* RbScO$_2$ (I$\bar{4}$2d), at 3 GPa: LDA (VWN) (remark: doubtful: it includes the strain energy of another functional's geometry) enthalpy relative to the P63/mmc phase 144.6 meV atom⁻¹